Compound  Space group  Theory  Result
PoOI2  P21/m, monoclinic  r2SCAN+rVV10  ρ 6.26 g/cm³; energy above the lowest-energy combination of other phases 3 meV atom⁻¹; cohesive energy per atom 2.63 eV/atom
InCl (indium monochloride)  Cmcm, orthorhombic  r2SCAN+rVV10  magnetization M 0.00 μB/atom